tetragonal Cs2Ba3W3Re2O20 (I41/a, #88); HSE; calculated band gap 4.80 eV
monoclinic Ti5VC3 (C2/m, #12); r²SCAN (remark: with most of the surface rearranged); elongation of the equilibrium shape 1.13; flatness of the equilibrium shape 1.03; share of the equilibrium shape on its main form of face 25 %; mean surface energy of the equilibrium shape 2.61 J/m²; formation energy of a 5 nm particle -0.434 eV per atom; sphericity of the equilibrium shape 0.95
trigonal Pt3GaGe5 (P3m1, #156); r²SCAN; bulk modulus 130 GPa
orthorhombic Li3TlGa2O6 (Cmc21, #36); r2SCAN+rVV10; volume 11.2 Å³ per atom
rhombohedral LiLa2FeO6 (R-3, #148); HSE06+D3; net moment 0.00 μB per atom
monoclinic RuSbAs (P21/c, #14); r²SCAN; bulk modulus 141 GPa
monoclinic LiBiO2(OH)2 (C2/c, #15); HSE; calculated least direct gap 3.07 eV
triclinic Ba3CdFe4(SO4)8 (P1, #1); r2SCAN+U (remark: the magnetic order is undecided); largest atomic moment 3.48 μB; magnetisation 0.14 T; lead of parallel spins over the best other order 0.0 meV per magnetic atom
orthorhombic Sc4Ge5Cl (Cmcm, #63); r2SCAN+rVV10; bulk modulus 87 GPa
FeSbSe (P21/c); HSE; calculated least direct gap 1.45 eV
topaz (Al2SiO4F2); DD-r2SCANH; calculated band gap 10.74 eV
orthorhombic CdSc4Hf(AsO4)6 (Imm2, #44), neutral O vacancy defect, O-rich; r²SCAN; defect formation energy 2.08 eV